Computed values

With ωB97M(2)//PBE0-D3(BJ), we obtain for the gas-phase reaction cyclo[CH(CH2CH3)CH2CH2CH2CH2CH2] → cyclo[C(CH2CH3)CH2CH2CH2CH2CH] + H2 (remark: not checked against measurements) a ΔH_298K of reaction of 118.1 kJ/mol. Calculations on the gas-phase reaction cyclo[CH(CH2CH3)CH2CH2CH2CH2] → cyclo[CH(CH2)CH2CH2CH2CH2] + CH3 with r2SCAN-D4//PBE0-D3(BJ) (remark: not checked against measurements) yield a ΔH_298K of reaction of 336.2 kJ/mol.